Calculated properties

compound & system & functional & remark & result \\
\hline
Si₀.₅Ge₀.₅(100)-(2×1) slab with one H adsorbed on each atom of the surface dimers & reaction Si-H* + Si3H8 → Si-SiH(SiH3)2* + H2, lateral cell area 1.22 nm², under 10 Pa of gas & transition-state theory on HSE06-D3(BJ)//r²SCAN+rVV10 & r2SCAN+rVV10 missed its lab check on sticking probabilities; one random arrangement of the alloy; with estimated vibrations & log₁₀ of the net reaction rate per surface site (s⁻¹) at 150 °C, side reactions ignored -17.4; log₁₀ of the net reaction rate per surface site (s⁻¹) at 250 °C, side reactions ignored -14.0; log₁₀ of the net reaction rate per surface site (s⁻¹) at 350 °C, side reactions ignored -11.7; log₁₀ of the net reaction rate per surface site (s⁻¹) at 450 °C, side reactions ignored -10.0 \\
amorphous HfO₂ with 6.7 OH/nm² & reaction O-H* + HfCl4 → O-HfCl3* + HCl at a full inhibitor layer of butyl(dimethylamino)dimethylsilane (bound by SiMe2(nBu)(NMe2) + H* → SiC6H15* + C2H7N; 2.5 per nm²), less one molecule per cell,, lateral cell area 1.19 nm², under 10 Pa of gas & transition-state theory on r²SCAN+rVV10 & not checked against measurements; one patch of a glass that a learned potential made; with estimated vibrations & Arrhenius activation energy of the reaction from the adsorbed state at 250 °C 1.10 eV; common logarithm of the forward reaction rate coefficient (per second, from the adsorbed state) at 250 °C 2.5; log10(k_rev/s⁻¹) at 250 °C 10.8; decadic logarithm of the reaction probability per incident molecule at 250 °C -0.1 \\
amorphous MoO₃ with 4.1 × 10¹⁴ OH/cm² (model of Mo native oxide) & reaction Ru(tmm)(CO)3 → Ru(tmm)(CO)2* + CO (Ru(tmm)(CO)3 = tricarbonyl(trimethylenemethane)ruthenium) at a full inhibitor layer of bis(dimethylamino)dimethylsilane (bound by SiMe2(NMe2)2 + H* → SiC4H12N* + C2H7N; 2.0 per nm²), less one molecule per cell,, simulation cell cross-section 1.46 nm² & rev-vdW-DF2//r²SCAN+rVV10 & not checked against measurements; an unconfirmed saddle; one patch of a glass that a learned potential made & E_TS − E(separated reactants) 1.08 eV; ΔE‡ (from the adsorbed state) 1.85 eV; change in transition-state energy due to the inhibitor (inhibited − uninhibited, most favorable site on each) 0.22 eV \\
monoclinic ZrO₂(1̄11), hydroxylated (4.5 bridging OH per nm²) & reaction Ru(acac)3 → RuC15H21O6* (in which its C bonds to the surface's O; Ru(acac)3 = tris(acetylacetonato)ruthenium), simulation cell cross-section 1.33 nm² & rev-vdW-DF2//r²SCAN+rVV10 & r2SCAN+rVV10 missed its lab check on barriers; a lower, reacted state exists; crowded by its periodic images & ΔE‡ (from the adsorbed state) 0.66 eV \\
wurtzite CoO(0001) with 5.7 bridging OH per nm² (a model of cobalt's native oxide) & reaction RuCpEt(CO)2 → Ru(C5H5)(CO)2* + Et* (RuCpEt(CO)2 = dicarbonyl(cyclopentadienyl)(ethyl)ruthenium), 1.40 nm² cell & HSE06-D3(BJ)//r²SCAN+rVV10 & not checked against measurements & ΔE, separated reactants → adsorbed products 1.60 eV \\
amorphous SiO₂ with 4.1 OH per nm², carrying the product of O-H* + WCl₅ → O-WCl₄* + HCl & H2 adsorbed, simulation cell cross-section 1.45 nm² & transition-state theory on r²SCAN+rVV10 & not checked against measurements; one patch of a glass that a learned potential made; the precursor's own reaction is doubtful; the slab has a lower form & log₁₀ of the Arrhenius prefactor for desorption of the intact molecule, in s⁻¹, at 250 °C 12.5; log10 of the molecular desorption rate constant in s⁻¹ at 150 °C 12.7; log10 of the molecular desorption rate constant in s⁻¹ at 250 °C 12.7; log10 of the molecular desorption rate constant in s⁻¹ at 350 °C 12.6; log10 of the molecular desorption rate constant in s⁻¹ at 450 °C 12.6 \\
clean (110) facet of W & reaction HfCpCl3 → C5H4Cl3Hf* + H* (by C-H scission; HfCpCl3 = trichloro(cyclopentadienyl)hafnium) at a full inhibitor layer of butanethiol (bound by BuSH → C4H9S* + ½ H2; 6.1 per nm²), less one molecule per cell,, simulation cell cross-section 1.48 nm² & optB88-vdW//r²SCAN+rVV10 & not checked against measurements; the inhibitors move aside, over an unknown barrier; the reference layer relaxed to a lower form & E_TS − E(separated reactants) 1.02 eV; ΔE‡ (from the adsorbed state) 1.68 eV; change in transition-state energy due to the inhibitor (inhibited − uninhibited, most favorable site on each) 3.22 eV; ΔE, separated reactants → adsorbed products -0.20 eV \\
bare (001) surface of tetragonal β-Mo₂N-type W₂N & reaction Ru(EtCp)2 → C14H17Ru* + H* (by C-H scission, on the surface's metal atoms; Ru(EtCp)2 = bis(ethylcyclopentadienyl)ruthenium) at a full inhibitor layer of (dimethylamino)trimethylsilane (bound by SiMe3(NMe2) → SiC5H14N* + ½ H2; 2.0 per nm²), lateral cell area 1.46 nm², under 10 Pa of gas & transition-state theory on optB88-vdW//r²SCAN+rVV10 & not checked against measurements; assumes that the H is carried off; its electronic state is in doubt; the slab has a lower form; the top may be a constrained point on the way into the layer; with estimated vibrations & log₁₀ of the net reaction rate per surface site (s⁻¹) at 150 °C, side reactions ignored -6.6; log₁₀ of the net reaction rate per surface site (s⁻¹) at 250 °C, side reactions ignored -5.8; log₁₀ of the net reaction rate per surface site (s⁻¹) at 350 °C, side reactions ignored -5.2 \\
amorphous Si3N4 with 4.3 NH2 and 4.3 NH per nm², carrying the product of N-H* + Ru(cymene)(chd) → N-Ru(cymene)(chd·H)* & reaction Ru(cymene)(chd·H)* + H2 → Ru(chd·H)(H2)* + cymene (with the co-reactant's H-H bond parted), lateral cell area 1.16 nm², under 10 Pa of gas & transition-state theory on ωB97M-V//r²SCAN+rVV10 & not checked against measurements; its edge-sharing tetrahedra may be unusually reactive; one patch of a glass that a learned potential made; the reference surface relaxed to a lower form; the slab has a lower form; the surface rearranged as it relaxed; with estimated vibrations & log10[k_des(product) (s⁻¹)] at 250 °C 12.7 \\
bare a-Al₂O₃ & bis(ethylcyclopentadienyl)ruthenium adsorbed on a full inhibitor layer of aniline (bound by aniline → C6H6N* + H*; 2.7 per nm²), less one molecule per cell,, simulation cell cross-section 1.11 nm² & r²SCAN+rVV10 & crowded by its periodic images; one patch of a glass that a learned potential made & shortest distance from the molecule's H to the surface's Al 2.73 Å; Ru height of the precursor above the pristine layer's top heavy atom -1.2 Å; q_Bader of the adsorbed molecule -0.03 e \\
bare Pt(111) & reaction Hf(NMe2)4 → Hf(NMe2)3* + NMe2* (Hf(NMe2)4 = tetrakis(dimethylamido)hafnium) at a full inhibitor layer of butylphosphonic acid (bound by BuPO3H2 → PC4H10O3* + ½ H2; 4.8 per nm²), less one molecule per cell,, 1.67 nm² cell & rev-vdW-DF2//r²SCAN+rVV10 & not checked against measurements; a surface atom is drawn up, over an unknown barrier; from a constrained structure, not a true saddle; the reference layer relaxed to a lower form & E_TS − E(separated reactants) 3.28 eV; ΔE‡ (from the adsorbed state) 4.47 eV; change in transition-state energy due to the inhibitor (inhibited − uninhibited, most favorable site on each) 5.83 eV \\
bare WC(0001), ending in W & reaction HfCl4 → HfCl3* + Cl* at a full inhibitor layer of (dimethylamino)trimethylsilane (bound by SiMe3(NMe2) → SiC4H12N* + CH3*; 1.1 per nm²), 0.88 nm² cell & r²SCAN+rVV10 & not checked against measurements & E_TS − E(separated reactants) -1.76 eV; ΔE‡ (from the adsorbed state) 0.10 eV; ΔE, separated reactants → adsorbed products -1.82 eV \\
hydroxylated rutile SnO₂ (110) slab with 4.7 terminal OH/nm² and 4.7 bridging OH/nm² & reaction O-H* + MoO2Cl2 → O-MoO2Cl* + HCl, simulation cell cross-section 1.29 nm² & r²SCAN+rVV10 & sensitive to the slab's thickness & Bader partial charge on the reacting O atom in the transition-state structure -1.19 e; Bader partial charge on the reacting H atom in the transition-state structure 0.47 e; Bader partial charge on the reacting Mo atom in the transition-state structure 2.64 e; Bader partial charge on the reacting Cl atom in the transition-state structure -0.51 e \\
hydroxylated wurtzite ZnO(0001) (5.6 bridging OH/nm²) & MoO2Cl2 adsorbed on a full inhibitor layer of aniline (bound by aniline + OH* → C6H6N* + H2O; 4.9 per nm²), less one molecule per cell,, lateral cell area 1.44 nm², under 10 Pa of gas & transition-state theory on rev-vdW-DF2//r²SCAN+rVV10 & not checked against measurements; the polar slab has an unscreened field; with estimated vibrations & log10 θ_eq of the intact molecule at 400 °C, neglecting reactions -12.8 \\
TiN(100) (clean surface) & reaction MoOCl4 → MoOCl3* + Cl* at a full inhibitor layer of 3-hexyne (bound by hexyne → C6H9* + ½ H2; 2.8 per nm²), less one molecule per cell,, simulation cell cross-section 1.78 nm² & r²SCAN+rVV10 & its electronic state is in doubt & reacting Mo···Cl separation at the transition state 3.44 Å; reacting Cl···Ti separation at the transition state 2.80 Å \\
2×1-reconstructed Ge(100) with both atoms of each dimer terminated by one H apiece & SiHCl3 adsorbed, simulation cell cross-section 1.28 nm² & HSE06-D3(BJ)//r²SCAN+rVV10 & not checked against measurements & adsorption energy for molecular (undissociated) adsorption, negative if favourable -0.47 eV \\
clean (0001) facet of Ru & reaction [C5H14NSi]* + Ru(acac)3 → acac* + [C5H14NSi]Ru(acac)2* (Ru(acac)3 = tris(acetylacetonato)ruthenium) at a full inhibitor layer of (dimethylamino)trimethylsilane (bound by SiMe3(NMe2) → SiC5H14N* + ½ H2; 1.9 per nm²), lateral cell area 1.57 nm², under 10 Pa of gas & transition-state theory on r²SCAN+rVV10 & not checked against measurements; from a constrained structure, not a true saddle; the final products' energy is unknown; with estimated vibrations & log₁₀ of the net reaction rate per surface site (s⁻¹) at 150 °C, side reactions ignored -39.2; log₁₀ of the net reaction rate per surface site (s⁻¹) at 250 °C, side reactions ignored -33.1; log₁₀ of the net reaction rate per surface site (s⁻¹) at 350 °C, side reactions ignored -28.9 \\
clean (111) facet of Cu & Co(CO)3(NO) adsorbed on a full inhibitor layer of butanethiol (bound by BuSH → C4H9S* + ½ H2; 6.1 per nm²), simulation cell cross-section 1.48 nm² & r²SCAN+rVV10 & not checked against measurements & adsorption energy for molecular (undissociated) adsorption, negative if favourable -0.31 eV \\
AlN(0001), with NH2 on three in four of the top Al atoms and NH3 on the rest, carrying the product of N-H* + Mo(NMe2)4 → N-Mo(NMe2)3* + HNMe2 & reaction Mo(NMe2)3* + H2 → MoH(NMe2)2* + HNMe2, 1.00 nm² cell & r²SCAN+rVV10 & not checked against measurements; the gaseous product is hardly bound there; the polar slab has an unscreened field; the precursor's own reaction is doubtful; the reference surface relaxed to a lower form & ΔE, separated reactants → adsorbed products 0.55 eV \\
wurtzite CoO(0001) with 5.7 bridging OH per nm² (a model of cobalt's native oxide) versus amorphous SiO₂ with 4.1 OH per nm² & initial uptake of bis(tert-butylimido)bis(dimethylamido)molybdenum with no inhibitor, precursor pressure of 10 Pa & transition-state theory on rev-vdW-DF2//r²SCAN+rVV10 (no better than guessing on published processes) & this method missed its lab check on sticking probabilities; first steps on ideal surfaces, not a film's selectivity; one patch of a glass that a learned potential made; the slab has a lower form; this approach missed its lab check on selectivity; this method nearly closes the oxide's gap; uptake on SiO2 may be too high & log10(rate on oxidised Co / rate on SiO₂) at 150 °C 0.0; log10(rate on oxidised Co / rate on SiO₂) at 250 °C 0.0; log10(rate on oxidised Co / rate on SiO₂) at 350 °C -0.8 \\
clean (111) facet of Ir & inhibitor layer of butanethiol (bound by BuSH → C4H9S* + ½ H2), simulation cell cross-section 1.59 nm² & r²SCAN+rVV10 & this method missed its lab check on layers' densities and losses & differential adsorption reaction energy per molecule, 0 → 0.6 molecules/nm² (negative = exothermic) -2.40 eV \\
hexagonal-phase La₂O₃(0001) hydroxylated to 10.0 OH groups/nm² & reaction O-H* + Hf(NMe2)4 → O-Hf(NMe2)3* + HNMe2 (Hf(NMe2)4 = tetrakis(dimethylamido)hafnium), simulation cell cross-section 1.20 nm² & r²SCAN+rVV10 & other bonds change too; the slab has a lower form; the surface has many forms, and lower ones may exist & Bader partial charge on the reacting O atom in the transition-state structure -1.35 e; Bader partial charge on the reacting H atom in the transition-state structure 0.55 e; Bader partial charge on the reacting Hf atom in the transition-state structure 2.56 e; Bader partial charge on the reacting N atom in the transition-state structure -1.22 e \\
Si(100)-(2×1) surface with one NH₂ and one H per dimer and all NH₂ groups aligned on one side of the row & MoCl5 adsorbed on a full inhibitor layer of butanethiol (bound by BuSH + NH2* → C4H9S* + NH3; 3.4 per nm²), simulation cell cross-section 1.18 nm² & transition-state theory on r²SCAN+rVV10 & not checked against measurements; with estimated vibrations & Arrhenius activation energy for molecular desorption (400 °C) 0.52 eV; log₁₀ of the Arrhenius prefactor for desorption of the intact molecule, in s⁻¹, at 400 °C 16.5; log10 of the molecular desorption rate constant in s⁻¹ at 250 °C 11.5; log10 of the molecular desorption rate constant in s⁻¹ at 400 °C 12.7 \\
clean (110) facet of Mo & reaction MoF6 → MoF4* + F* + F* at a full inhibitor layer of aniline (bound by aniline → C6H6N* + ½ H2; 2.6 per nm²), less one molecule per cell,, simulation cell cross-section 1.54 nm² & rev-vdW-DF2//r²SCAN+rVV10 & not checked against measurements; from a constrained structure, not a true saddle & E_TS − E(separated reactants) -3.68 eV \\